{"compound": "α-cristobalite SiO2(101) with 4.9 single silanols per nm²", "system": "band of the rock of CH3 bonded to Si (the highest in wavenumber of 3 such; 2 modes per cell) at the reacting site after the step O-H* + SiMe3(OMe) → O-SiMe2(OMe)* + CH4, 1.6 nm² cell", "method": "r2SCAN+rVV10", "remark": "such values missed their lab check in r2SCAN+rVV10; the product may have lower forms", "intensity-weighted mean harmonic frequency [cm⁻¹]": 841, "harmonic freq. (deuterated, H → D) [cm⁻¹]": 753}
{"compound": "bare Ru(0001) surface", "system": "band of the umbrella of CH3 bonded to C (2 modes per cell) at the reacting site before the step ZnEt* → Zn* + Et* (earlier: ZnEt2 dissociates at its bond to Et), 1.0 nm² supercell", "method": "rev-vdW-DF2", "remark": "such values missed their lab check in r2SCAN+rVV10", "intensity-weighted mean harmonic frequency [cm⁻¹]": 1357}